Computed values

According to r²SCAN, a random alloy of La0.25Y0.75VO4 in I41/amd has an E_form of -3.29 eV per atom.